First-principles data

compound	space group	case	theory	remark	result
orpiment (As<sub>2</sub>S<sub>3</sub>)	-	praseodymium atom occupying an arsenic lattice site, 4e site (0.1, 0.31, 0.23)	r²SCAN+rVV10 with HSE06 band edges	further charges may be stable	FWHM at 300 K of the luminescence from hole capture by a centre of charge -1 0.41 eV
Ag2PdIrF8	P-1	(010) surface, ending in Ag over F	r2SCAN	-	perpendicular relaxation of the outermost silver atoms away from the slab's central plane -1.00 Å
Ba6Ni5O15	R32	-	r²SCAN+U	-	net magnetization 0.08 μB/atom
stannite Cu<sub>2</sub>ZnSiS<sub>4</sub>	-	magnesium atom occupying a copper lattice site	HSE06	-	(+/0) level relative to the valence band maximum 2.50 eV; (+/0) level's depth below the conduction band minimum 0.04 eV
yttrium iron boride (Y<sub>2</sub>FeB)	R3m, no. 160	-	r²SCAN+rVV10	-	calculated electronic band gap of a single layer 0.00 eV
Ge2SbTe4	C2/m	(100) surface, ending in half a plane of Sb over 2 Te	r²SCAN+rVV10	-	γ<sub>surf</sub> 0.29 J/m²
GaSbP (P fraction 0.756)	F-43m, no. 216	random substitutional alloy	HSE06	-	band gap from the valence band maximum to the conduction band edge at L 1.87 eV; band gap from the valence band maximum to the conduction band edge near k = (0.35, 0.35, 0.35) 2.03 eV
(Ga<sub>0.625</sub>Al<sub>0.375</sub>)<sub>2</sub>O<sub>3</sub>	C2/m, no. 12	random substitutional alloy	r2SCAN	-	formation enthalpy -2.53 eV per atom
barium iridium oxide (Ba<sub>7</sub>Ir<sub>6</sub>O<sub>19</sub>)	C2/m, no. 12	(201) surface plane, BaO-terminated, with Ir beneath	r2SCAN	-	perpendicular relaxation of the outermost oxygen atoms away from the slab's central plane -0.16 Å; perpendicular relaxation of the outermost barium atoms away from the slab's central plane -0.27 Å
Ba3LaIrO6	R-3c	(11-20) surface, ending in 2 Ba over 2 O, from the bulk band edges	r2SCAN	-	electron affinity χ 0.20 eV
hafnium aluminum carbide (Hf<sub>2</sub>Al<sub>4</sub>C<sub>5</sub>)	R-3m, no. 166	(10-11) surface plane, Al-terminated, with C, Al, C and Al beneath	r2SCAN	-	WF 4.79 eV
yttrium magnesium germanide (Y<sub>2</sub>MgGe<sub>2</sub>)	P4/mbm, no. 127	-	r2SCAN	-	closest Ge–Ge contact distance 2.52 Å; shortest Mg–Ge bond length 2.88 Å; shortest Y–Ge bond length 2.95 Å
strontium gallium nitride (Sr<sub>3</sub>GaN<sub>3</sub>)	P6<sub>3</sub>/m, no. 176	lithium atom occupying a strontium lattice site, at the allowed chemical potentials that minimize its formation energy	r²SCAN with HSE06 band edges	-	defect formation energy E^f for a mid-gap Fermi level 2.43 eV
Zr<sub>3</sub>TeCl<sub>7</sub>	P3m1, no. 156	-	r²SCAN+rVV10	-	net magnetization 0.00 μB/atom
CaGa2O4	P21/c	Ca vacancy, site 4e at -0.0 0.21 0.13, in the growth that favours it most	r²SCAN with HSE06 band edges	-	defect formation energy E^f for a mid-gap Fermi level 2.98 eV
Ba2Ge2Te5	Pna21	O on Te's site, site 4a at 0.06 0.68 0.95, in the growth that favours it most	r²SCAN+rVV10 with HSE06 band edges	-	defect formation energy E^f for a mid-gap Fermi level 1.13 eV